Relaxed structures from a DFT study of these cases:
- an O vacancy with 2 N in place of 2 O beside it near the interface of amorphous Al2O3 on β-Ga2O3(-201)
- an O vacancy near the interface of amorphous Al2O3 on β-Ga2O3(-201)

They can include metastable forms and reference structures, such as a clean host or a free molecule. Learned potentials proposed many of the starting structures, and made any amorphous part.

A periodic cell (Al48Ga60N2O159, charge +4), relaxed in HSE06:
269
Lattice="10.5862 0 0 0.3246 10.5813 0 0 0 25.3893" pbc="T T T"
Al 0.48 9.931 0.032
Ga 5.975 8.683 0.106
Ga 3.687 6.653 0.231
Ga 7.851 0.143 0.439
Ga 9.894 2.246 0.374
Ga 1.716 4.236 0.41
O 3.397 4.849 0.806
O 5.456 6.944 0.758
O 1.016 2.669 1.044
O 7.615 9.067 1.006
O 0.434 5.516 1.052
O 4.774 9.959 1.089
O 9.605 0.467 1.179
O 6.209 4.017 1.187
O 8.412 6.127 1.163
O 6.673 1.433 1.275
O 3.882 1.896 1.265
O 2.615 7.688 1.282
O 10.493 8.489 1.313
O 1.856 10.422 1.317
O 8.794 3.372 1.396
Ga 6.446 5.884 2.01
Ga 4.337 3.759 2.095
Ga 2.079 1.6 2.232
Ga 1.041 7.176 2.234
Ga 8.694 8.017 2.179
Ga 3.214 9.272 2.161
Ga 5.067 0.792 2.438
Ga 7.272 2.893 2.517
Ga 9.369 4.937 2.473
Ga 10.847 10.098 2.63
O 4.934 5.312 3.118
O 7.117 7.355 3.135
O 2.758 3.209 3.161
O 3.319 0.368 3.303
O 5.509 2.513 3.349
O 9.896 6.697 3.259
O 7.674 4.622 3.372
O 2.063 6.03 3.439
O 4.283 8.185 3.419
O 1.485 8.819 3.411
O 0.627 1.071 3.481
O 9.256 9.44 3.451
O 6.456 10.249 3.517
O 8.324 1.759 3.626
O 10.508 3.917 3.57
Ga 3.777 6.492 3.938
Ga 5.986 8.526 3.994
Ga 1.647 4.353 4.052
Ga 7.796 0.09 4.154
Ga 10.012 2.251 4.154
Ga 9.759 6.848 5.119
Ga 3.197 0.49 5.151
Ga 5.384 2.619 5.199
Ga 7.569 4.733 5.209
Ga 1.383 8.924 5.24
O 4.888 0.94 5.741
O 7.069 3.061 5.789
O 9.26 5.188 5.762
O 0.835 7.263 5.773
O 3.055 9.416 5.777
O 4.225 3.805 5.948
O 1.483 4.456 5.935
O 3.667 6.583 5.86
O 5.868 8.684 5.893
O 7.691 0.232 6.009
O 2.067 1.674 5.984
O 9.87 2.35 6.015
O 6.422 5.92 5.965
O 8.626 8.013 5.975
O 10.806 10.127 6.018
Ga 2.678 3.222 6.946
Ga 4.842 5.356 6.907
Ga 1.9 6.198 6.936
Ga 7.048 7.463 6.927
Ga 4.103 8.32 6.92
Ga 0.509 1.102 6.976
Ga 8.107 1.986 7.02
Ga 10.292 4.104 6.979
Ga 9.234 9.559 6.971
Ga 6.254 10.455 6.962
O 6.55 1.409 8.04
O 0.905 2.862 8.003
O 8.737 3.528 8.044
O 3.091 4.995 7.971
O 0.35 5.612 8.039
O 5.277 7.1 7.966
O 2.534 7.736 7.967
O 7.459 9.201 7.992
O 4.724 9.855 7.993
O 9.3 0.733 8.051
O 3.694 2.178 8.231
O 5.852 4.306 8.22
O 1.526 0.059 8.266
O 8.053 6.42 8.254
O 10.249 8.525 8.273
Ga 3.244 0.479 8.731
Ga 7.551 4.729 8.719
Ga 9.769 6.828 8.729
Ga 1.392 8.932 8.726
Ga 5.384 2.621 8.752
Ga 0.788 2.954 9.835
Ga 2.949 5.117 9.809
Ga 5.143 7.218 9.801
Ga 7.334 9.323 9.816
Ga 9.204 0.805 9.887
O 2.453 3.458 10.424
O 4.621 5.573 10.436
O 0.277 1.309 10.484
O 6.825 7.673 10.457
O 8.994 9.723 10.531
O 3.136 0.618 10.627
O 5.289 2.726 10.643
O 7.434 4.809 10.622
O 3.994 8.396 10.611
O 1.267 9.056 10.62
O 6.191 10.504 10.641
O 1.803 6.287 10.686
O 9.651 6.936 10.651
O 8.11 1.963 10.834
O 10.214 4.042 10.794
Ga 1.397 0.241 11.593
Ga 6.446 1.447 11.641
Ga 3.524 2.385 11.623
Ga 0.257 5.656 11.61
Ga 7.827 6.52 11.551
Ga 2.463 7.832 11.638
Ga 10.166 8.638 11.575
Ga 4.631 9.92 11.594
Ga 8.563 3.611 11.662
Ga 5.624 4.485 11.654
O 1.941 1.809 12.609
O 2.89 9.597 12.647
O 10.719 10.245 12.626
O 4.754 1.147 12.723
O 6.84 3.236 12.711
O 4.09 3.923 12.67
O 9.052 5.402 12.669
O 6.302 5.997 12.681
O 0.668 7.602 12.809
O 5.636 8.812 12.837
O 7.455 0.272 12.917
O 1.253 4.694 12.913
O 3.418 6.834 12.968
O 8.565 7.891 12.952
Ga 0.867 2.998 13.421
Ga 2.945 5.136 13.445
Ga 7.295 9.158 13.424
Ga 9.131 0.441 13.537
N 9.444 3.051 13.544
Ga 5.127 7.171 13.474
Al 9.118 6.407 14.101
Al 2.848 9.761 14.408
Al 4.745 1.162 14.502
Al 6.811 3.302 14.455
N 8.898 3.222 14.648
Al 0.642 7.807 14.636
O 4.504 10.122 14.931
O 10.655 6.189 14.995
O 1.435 0.358 15.061
O 6.366 1.705 15.087
O 2.199 8.334 15.219
O 8.947 0.84 15.264
O 1.081 2.975 15.27
O 5.766 4.487 15.253
O 2.931 5.113 15.269
O 5.29 7.305 15.34
O 7.239 9.336 15.284
O 3.721 2.338 15.353
O 7.94 6.639 15.369
O 9.915 8.806 15.474
Al 2.157 1.68 15.907
Al 6.383 6.035 15.997
Al 7.126 0.385 16.076
Al 4.078 3.948 16.146
Al 10.193 2.889 16.204
Al 5.464 8.963 16.212
Al 8.387 8.136 16.429
Al 10.265 10.387 16.424
Al 1.443 5.285 16.457
O 5.577 0.065 17.027
Al 2.273 8.422 17.042
O 10.531 1.459 17.189
O 10.535 4.316 17.171
O 1.437 6.881 17.321
O 3.903 9.076 17.29
O 2.62 4.239 17.424
O 6.726 8.082 17.382
O 8.6 10.441 17.357
O 2.606 1.094 17.541
O 6.837 5.351 17.544
O 0.983 9.614 17.457
O 5.016 3.627 17.7
O 9.294 7.22 17.719
Al 4.069 0.137 17.938
Al 1.056 0.579 18.309
Al 8.233 5.987 18.409
Al 6.649 3.79 18.641
Al 3.725 4.191 18.767
Al 0.31 7.443 18.753
Al 10.234 4.147 18.934
O 8.477 4.25 18.909
Al 7.732 0.523 18.978
O 6.647 1.951 18.976
Al 6.602 8.262 19.172
O 4.012 5.672 19.631
O 10.666 5.778 19.573
O 2.053 7.99 19.552
O 4.39 0.485 19.659
O 4.887 8.378 19.717
O 0.475 2.888 19.814
O 7.501 6.82 19.765
O 7.5 9.626 19.783
O 9.119 0.713 19.948
O 10.268 8.626 19.928
O 1.153 0.228 19.953
O 3.454 2.952 19.998
Al 5.176 2.119 20.182
Al 3.522 7.265 20.161
O 5.848 3.952 20.277
Al 1.916 3.07 20.838
Al 1.205 9.161 20.85
Al 4.413 9.749 20.802
Al 9.056 9.605 20.947
Al 10.511 1.286 20.956
Al 5.045 5.365 21.193
Al 0.314 5.819 21.341
Al 7.999 6.515 21.452
O 1.669 4.667 21.65
O 2.912 9.422 21.733
O 9.229 5.229 21.839
O 4.096 6.872 21.797
O 5.531 1.662 21.894
O 10.609 10.244 21.933
O 1.542 1.831 21.962
O 6.392 6.235 22.047
O 0.928 7.325 21.978
O 8.666 8.042 21.963
O 5.544 9.396 22.079
O 9.49 2.221 22.249
O 8.155 10.579 22.328
O 4.344 4.31 22.514
Al 6.176 0.14 22.742
Al 5.49 7.677 22.825
Al 8.888 3.731 22.934
Al 5.576 3.112 22.959
Al 2.721 4.769 23.108
Al 9.265 0.664 23.257
O 7.169 3.697 23.487
Al 3.113 9.422 23.549
Al 1.743 1.735 23.692
Al 1.019 7.367 23.722
Al 8.645 8.289 23.721
O 6.924 7.966 23.969
O 3.07 0.545 24.077
O 2.143 3.426 24.108
O 2.274 6.138 24.16
O 9.903 7.037 24.232
O 4.289 8.191 24.166
O 1.542 8.955 24.248
O 0.245 1.035 24.362
O 9.756 4.156 24.414
O 9.428 9.735 24.41
O 5.265 2.411 24.506
O 6.197 10.525 24.479
O 8.269 1.673 24.682
Al 4.477 0.922 25.195
Al 6.858 2.849 25.241
Al 9.613 5.664 25.304

A periodic cell (Al48Ga60N2O159, charge +3, net moment 1 μB), relaxed in HSE06:
269
Lattice="10.5862 0 0 0.3246 10.5813 0 0 0 25.3893" pbc="T T T"
Al 0.479 9.929 0.031
Ga 5.97 8.684 0.101
Ga 3.681 6.652 0.232
Ga 7.85 0.143 0.44
Ga 9.89 2.247 0.374
Ga 1.714 4.235 0.41
O 3.396 4.847 0.806
O 5.452 6.942 0.754
O 1.013 2.667 1.042
O 7.614 9.066 0.999
O 0.433 5.515 1.052
O 4.77 9.958 1.089
O 9.604 0.466 1.177
O 6.206 4.016 1.188
O 8.409 6.127 1.166
O 6.668 1.433 1.274
O 3.878 1.895 1.266
O 2.611 7.689 1.283
O 10.491 8.488 1.314
O 1.853 10.42 1.316
O 8.792 3.374 1.401
Ga 6.44 5.887 2.014
Ga 4.333 3.76 2.101
Ga 2.075 1.6 2.235
Ga 1.04 7.176 2.242
Ga 8.69 8.018 2.181
Ga 3.211 9.27 2.167
Ga 5.062 0.791 2.442
Ga 7.269 2.895 2.521
Ga 9.365 4.938 2.482
Ga 10.845 10.097 2.631
O 4.93 5.315 3.119
O 7.112 7.358 3.133
O 2.753 3.21 3.161
O 3.315 0.367 3.306
O 9.893 6.699 3.263
O 5.504 2.514 3.351
O 7.669 4.624 3.377
O 2.066 6.027 3.438
O 4.284 8.181 3.417
O 1.483 8.82 3.414
O 9.251 9.442 3.446
O 0.622 1.073 3.476
O 6.456 10.246 3.512
O 8.325 1.755 3.62
O 10.51 3.914 3.567
Ga 3.776 6.493 3.955
Ga 5.983 8.526 4.007
Ga 1.645 4.353 4.064
Ga 7.792 0.089 4.162
Ga 10.01 2.251 4.161
Ga 9.758 6.849 5.13
Ga 3.195 0.49 5.159
Ga 5.381 2.62 5.208
Ga 7.566 4.736 5.221
Ga 1.382 8.924 5.25
O 4.891 0.935 5.731
O 7.072 3.057 5.778
O 9.264 5.184 5.753
O 0.841 7.258 5.766
O 3.059 9.409 5.769
O 1.484 4.459 5.941
O 3.667 6.584 5.87
O 5.867 8.683 5.899
O 7.689 0.23 6.009
O 2.063 1.677 5.98
O 9.869 2.351 6.016
O 4.224 3.809 5.953
O 6.418 5.925 5.969
O 8.621 8.016 5.975
O 10.8 10.131 6.01
Ga 4.844 5.357 6.928
Ga 7.049 7.462 6.947
Ga 4.097 8.324 6.938
Ga 0.508 1.101 6.985
Ga 8.106 1.989 7.027
Ga 2.676 3.222 6.958
Ga 10.289 4.109 6.99
Ga 1.895 6.204 6.956
Ga 9.233 9.559 6.982
Ga 6.25 10.456 6.972
O 9.3 0.731 8.046
O 6.544 1.414 8.029
O 0.907 2.864 8.002
O 8.734 3.533 8.035
O 3.094 5 7.981
O 0.344 5.622 8.039
O 5.275 7.104 7.98
O 2.525 7.748 7.972
O 7.456 9.2 7.996
O 4.714 9.863 7.989
O 3.7 2.17 8.224
O 5.866 4.3 8.222
O 1.529 0.052 8.259
O 8.061 6.41 8.256
O 10.255 8.519 8.265
Ga 3.24 0.479 8.759
Ga 5.384 2.62 8.769
Ga 7.56 4.724 8.761
Ga 9.768 6.833 8.764
Ga 1.385 8.936 8.764
Ga 0.792 2.958 9.841
Ga 2.963 5.121 9.829
Ga 5.151 7.22 9.826
Ga 7.331 9.323 9.83
Ga 9.199 0.807 9.891
O 2.464 3.455 10.412
O 4.642 5.565 10.438
O 0.277 1.312 10.47
O 6.841 7.664 10.458
O 8.998 9.718 10.517
O 3.123 0.617 10.638
O 5.286 2.724 10.647
O 7.456 4.804 10.649
O 4.001 8.401 10.627
O 1.256 9.062 10.646
O 6.176 10.513 10.617
O 1.814 6.299 10.685
O 9.66 6.944 10.674
O 8.098 1.986 10.788
O 10.218 4.061 10.767
Ga 1.36 0.249 11.639
Ga 6.451 1.447 11.638
Ga 3.515 2.383 11.639
Ga 0.263 5.661 11.606
Ga 7.845 6.518 11.578
Ga 4.637 9.933 11.616
Ga 8.605 3.586 11.721
Ga 5.645 4.479 11.678
Ga 2.458 7.845 11.659
Ga 10.142 8.684 11.664
O 1.928 1.829 12.608
O 10.667 10.302 12.642
O 4.739 1.143 12.722
O 6.841 3.235 12.714
O 4.091 3.929 12.663
O 9.067 5.381 12.69
O 6.312 6.006 12.689
O 2.891 9.604 12.664
O 0.689 7.616 12.833
O 5.691 8.836 12.838
O 7.466 0.318 12.878
O 1.26 4.701 12.899
O 3.442 6.841 12.966
O 8.594 7.886 12.956
Ga 9.145 0.82 13.426
Ga 0.806 3.009 13.397
Ga 2.95 5.142 13.441
Ga 7.37 9.21 13.419
N 9.453 2.78 13.461
Ga 5.152 7.203 13.47
Al 9.15 6.348 14.141
Al 2.853 9.771 14.422
Al 4.757 1.165 14.504
Al 6.886 3.282 14.468
N 8.883 3.217 14.662
Al 0.656 7.798 14.654
O 4.513 10.123 14.937
O 10.71 6.157 15.013
O 1.437 0.366 15.068
O 6.371 1.693 15.084
O 8.893 0.731 15.237
O 2.214 8.335 15.225
O 3.723 2.339 15.349
O 1.085 3.015 15.251
O 5.796 4.461 15.254
O 2.957 5.124 15.265
O 5.306 7.298 15.341
O 7.242 9.308 15.281
O 7.965 6.617 15.389
O 9.938 8.739 15.516
Al 2.141 1.711 15.894
Al 7.186 0.368 16.032
Al 6.395 6.017 15.981
Al 10.165 2.917 16.148
Al 4.096 3.945 16.127
Al 5.49 8.963 16.204
Al 1.431 5.284 16.424
Al 8.402 8.136 16.438
Al 10.274 10.373 16.366
O 5.607 0.059 17.026
Al 2.282 8.423 17.042
O 10.529 1.472 17.139
O 10.523 4.318 17.164
O 1.447 6.879 17.326
O 3.915 9.078 17.292
O 2.608 4.234 17.408
O 6.736 8.073 17.389
O 0.992 9.619 17.442
O 8.613 10.394 17.362
O 2.61 1.107 17.528
O 6.819 5.348 17.55
O 5.008 3.619 17.704
O 9.294 7.203 17.737
Al 4.08 0.149 17.907
Al 1.048 0.59 18.27
Al 8.216 5.983 18.406
Al 6.642 3.785 18.636
Al 3.706 4.186 18.75
Al 0.306 7.434 18.743
Al 10.228 4.147 18.914
O 8.469 4.253 18.915
Al 7.721 0.503 18.951
O 6.645 1.947 18.978
Al 6.597 8.258 19.166
O 4.387 0.482 19.644
O 4.001 5.66 19.632
O 10.674 5.77 19.575
O 2.053 7.997 19.557
O 4.886 8.365 19.722
O 0.457 2.892 19.817
O 7.49 6.814 19.769
O 7.488 9.621 19.79
O 1.132 0.245 19.924
O 10.267 8.624 19.924
O 9.091 0.71 19.951
O 3.448 2.952 19.994
Al 5.173 2.114 20.17
Al 3.516 7.258 20.157
O 5.848 3.946 20.284
Al 1.908 3.064 20.828
Al 1.203 9.181 20.821
Al 4.409 9.747 20.784
Al 10.493 1.293 20.934
Al 9.048 9.606 20.936
Al 5.039 5.358 21.188
Al 0.309 5.809 21.336
Al 7.993 6.512 21.45
O 1.663 4.657 21.652
O 2.905 9.434 21.722
O 9.222 5.227 21.843
O 4.087 6.867 21.797
O 5.523 1.657 21.889
O 10.606 10.25 21.922
O 1.535 1.828 21.956
O 6.385 6.231 22.049
O 0.923 7.308 21.982
O 8.662 8.039 21.96
O 5.53 9.396 22.076
O 9.483 2.221 22.248
O 8.15 10.57 22.336
O 4.34 4.308 22.516
Al 6.168 0.136 22.737
Al 5.481 7.675 22.818
Al 8.882 3.731 22.933
Al 5.571 3.107 22.952
Al 2.716 4.767 23.104
Al 9.265 0.66 23.249
O 7.163 3.693 23.487
Al 3.107 9.423 23.537
Al 1.737 1.734 23.684
Al 1.013 7.363 23.72
Al 8.64 8.291 23.715
O 6.918 7.968 23.964
O 3.063 0.544 24.074
O 2.138 3.424 24.108
O 2.271 6.134 24.163
O 9.896 7.038 24.236
O 4.282 8.191 24.161
O 1.539 8.952 24.244
O 0.242 1.035 24.359
O 9.747 4.156 24.415
O 9.429 9.733 24.407
O 5.258 2.409 24.503
O 6.188 10.524 24.475
O 8.265 1.672 24.684
Al 4.47 0.92 25.194
Al 6.849 2.846 25.241
Al 9.61 5.664 25.307

A periodic cell (Al48Ga60N2O159, charge +2), relaxed in HSE06:
269
Lattice="10.5862 0 0 0.3246 10.5813 0 0 0 25.3893" pbc="T T T"
Al 0.478 9.925 0.034
Ga 5.969 8.684 0.099
Ga 3.681 6.657 0.233
Ga 7.852 0.145 0.447
Ga 9.885 2.252 0.371
Ga 1.713 4.239 0.408
O 3.397 4.85 0.803
O 5.452 6.946 0.758
O 1.012 2.67 1.037
O 0.43 5.518 1.047
O 7.612 9.068 0.998
O 4.767 9.96 1.09
O 9.604 0.471 1.178
O 6.204 4.017 1.182
O 8.405 6.13 1.168
O 6.664 1.436 1.272
O 3.876 1.898 1.264
O 2.611 7.696 1.282
O 10.492 8.495 1.315
O 1.853 10.426 1.317
O 8.795 3.381 1.405
Ga 6.443 5.895 2.022
Ga 4.333 3.768 2.104
Ga 2.075 1.609 2.236
Ga 1.04 7.187 2.247
Ga 8.69 8.027 2.185
Ga 3.209 9.277 2.174
Ga 5.059 0.801 2.447
Ga 7.268 2.906 2.52
Ga 9.364 4.95 2.488
Ga 10.846 10.11 2.634
O 4.927 5.325 3.119
O 7.111 7.371 3.135
O 2.752 3.223 3.157
O 3.313 0.381 3.309
O 9.893 6.715 3.261
O 5.502 2.528 3.351
O 7.663 4.64 3.375
O 2.072 6.036 3.43
O 4.287 8.189 3.414
O 1.484 8.835 3.415
O 9.248 9.458 3.44
O 0.62 1.09 3.472
O 6.459 10.255 3.506
O 8.327 1.766 3.614
O 10.517 3.926 3.559
Ga 3.777 6.504 3.967
Ga 5.983 8.539 4.017
Ga 1.648 4.367 4.07
Ga 7.792 0.103 4.167
Ga 10.009 2.268 4.164
Ga 9.756 6.879 5.136
Ga 3.192 0.518 5.168
Ga 5.378 2.647 5.213
Ga 7.561 4.768 5.226
Ga 1.379 8.952 5.257
O 4.894 0.958 5.724
O 9.266 5.206 5.735
O 0.846 7.279 5.749
O 7.074 3.082 5.766
O 3.062 9.433 5.761
O 1.491 4.486 5.938
O 3.664 6.607 5.872
O 5.861 8.708 5.9
O 7.686 0.259 6.007
O 2.062 1.709 5.981
O 9.872 2.39 6.01
O 4.227 3.839 5.96
O 6.409 5.959 5.96
O 8.612 8.05 5.959
O 10.795 10.166 5.996
Ga 4.847 5.388 6.948
Ga 4.093 8.354 6.948
Ga 0.502 1.135 6.993
Ga 8.104 2.029 7.028
Ga 2.674 3.255 6.973
Ga 10.285 4.144 6.996
Ga 1.894 6.235 6.964
Ga 7.048 7.49 6.956
Ga 9.23 9.589 6.985
Ga 6.251 10.485 6.98
O 9.31 0.784 8.022
O 6.543 1.45 8.022
O 0.912 2.906 8.006
O 8.728 3.575 8.034
O 3.098 5.032 7.992
O 0.341 5.659 8.018
O 5.268 7.132 7.98
O 2.515 7.787 7.964
O 7.451 9.231 7.99
O 4.708 9.899 7.985
O 1.528 0.078 8.25
O 3.709 2.197 8.218
O 5.884 4.33 8.229
O 8.07 6.429 8.231
O 10.262 8.536 8.231
Ga 3.233 0.513 8.767
Ga 5.388 2.654 8.782
Ga 7.57 4.764 8.812
Ga 9.768 6.86 8.779
Ga 1.373 8.968 8.778
Ga 5.161 7.255 9.839
Ga 7.341 9.357 9.841
Ga 9.201 0.898 9.872
Ga 0.799 3.035 9.854
Ga 2.978 5.157 9.854
O 2.488 3.482 10.413
O 4.663 5.595 10.445
O 6.846 7.689 10.432
O 9.019 9.805 10.429
O 0.286 1.378 10.455
O 3.118 0.649 10.639
O 9.671 6.982 10.649
O 3.995 8.437 10.623
O 1.238 9.103 10.649
O 6.188 10.555 10.632
O 5.291 2.759 10.652
O 7.48 4.869 10.691
O 1.829 6.34 10.682
O 8.105 2.078 10.763
O 10.244 4.16 10.759
Ga 1.336 0.286 11.639
Ga 6.468 1.517 11.636
Ga 4.627 9.977 11.612
Ga 3.52 2.417 11.662
Ga 8.652 3.662 11.735
Ga 5.679 4.524 11.703
Ga 0.262 5.773 11.668
Ga 7.885 6.629 11.68
Ga 2.447 7.881 11.661
Ga 10.078 8.757 11.667
O 1.928 1.851 12.62
O 10.645 10.368 12.628
O 4.721 1.164 12.732
O 6.841 3.266 12.735
O 4.107 3.964 12.666
O 9.121 5.48 12.747
O 6.325 6.054 12.704
O 8.53 8.16 12.666
O 2.856 9.623 12.661
O 0.666 7.584 12.797
O 5.651 8.898 12.847
O 7.457 0.447 12.893
O 1.29 4.734 12.907
O 3.446 6.87 12.976
Ga 9.155 0.936 13.423
N 9.462 2.85 13.426
Ga 0.8 3.046 13.385
Ga 7.347 9.323 13.353
Ga 2.975 5.166 13.469
Ga 5.16 7.244 13.456
Al 2.79 9.718 14.42
Al 4.737 1.133 14.515
Al 6.927 3.246 14.496
Al 9.236 5.412 14.519
Al 0.545 7.659 14.598
N 8.886 3.505 14.719
O 4.46 10.092 14.941
O 1.366 0.288 15.121
O 6.363 1.658 15.103
O 0.23 5.975 15.113
O 8.939 0.768 15.24
O 1.053 2.968 15.248
O 2.124 8.258 15.173
O 7.264 9.281 15.239
O 5.787 4.399 15.271
O 2.993 5.084 15.293
O 5.349 7.266 15.323
O 3.686 2.28 15.371
O 8.037 6.427 15.378
O 9.931 8.682 15.491
Al 2.086 1.664 15.922
Al 7.213 0.335 16.025
Al 6.403 5.953 15.961
Al 10.102 2.835 16.121
Al 4.104 3.881 16.127
Al 5.507 8.922 16.175
Al 8.433 8.006 16.332
Al 10.334 10.333 16.299
Al 1.438 5.21 16.439
Al 2.269 8.348 16.971
O 5.932 10.57 17.02
O 10.585 1.42 17.134
O 10.497 4.232 17.176
O 6.78 8.022 17.345
O 3.905 8.998 17.258
O 2.59 4.15 17.419
O 1.483 6.809 17.361
O 0.985 9.528 17.447
O 8.64 10.44 17.354
O 2.61 1.024 17.532
O 6.803 5.314 17.559
O 5.002 3.573 17.72
O 9.312 7.144 17.707
Al 4.075 0.07 17.891
Al 1.051 0.5 18.266
Al 8.213 5.953 18.398
Al 6.637 3.757 18.646
Al 3.694 4.142 18.75
Al 0.318 7.408 18.731
Al 7.734 0.488 18.934
Al 10.214 4.109 18.917
O 8.454 4.231 18.939
O 6.641 1.92 18.987
Al 6.619 8.239 19.122
O 4.384 0.441 19.631
O 4.002 5.621 19.626
O 10.67 5.738 19.573
O 2.048 7.958 19.6
O 4.899 8.336 19.696
O 0.44 2.869 19.847
O 7.499 6.802 19.758
O 7.493 9.601 19.771
O 1.123 0.207 19.931
O 10.261 8.591 19.923
O 9.084 0.688 19.966
O 3.442 2.918 20.007
Al 3.529 7.225 20.132
Al 5.165 2.074 20.159
O 5.847 3.914 20.3
Al 1.901 3.044 20.835
Al 1.198 9.14 20.832
Al 4.41 9.71 20.774
Al 10.495 1.269 20.931
Al 9.045 9.587 20.924
Al 5.043 5.334 21.183
Al 0.31 5.794 21.328
Al 7.995 6.498 21.438
O 1.664 4.642 21.655
O 2.91 9.419 21.729
O 9.222 5.214 21.846
O 4.095 6.85 21.781
O 5.512 1.628 21.886
O 10.601 10.226 21.929
O 1.536 1.805 21.964
O 6.39 6.211 22.044
O 0.909 7.293 21.992
O 8.655 8.025 21.958
O 5.535 9.368 22.066
O 9.48 2.203 22.254
O 8.145 10.548 22.34
O 4.339 4.296 22.52
Al 6.161 0.113 22.731
Al 5.483 7.655 22.811
Al 5.569 3.087 22.937
Al 8.879 3.717 22.928
Al 2.715 4.757 23.104
Al 9.263 0.642 23.246
O 7.158 3.676 23.48
Al 3.104 9.411 23.536
Al 1.735 1.723 23.69
Al 1.004 7.352 23.726
Al 8.636 8.286 23.709
O 6.914 7.957 23.965
O 3.057 0.532 24.082
O 2.137 3.414 24.109
O 2.265 6.123 24.164
O 9.887 7.031 24.241
O 4.278 8.174 24.156
O 1.536 8.941 24.248
O 0.238 1.026 24.362
O 9.739 4.145 24.416
O 9.426 9.725 24.412
O 5.253 2.397 24.495
O 6.174 10.51 24.469
O 8.259 1.667 24.687
Al 4.464 0.912 25.196
Al 6.838 2.839 25.236
Al 9.602 5.656 25.309
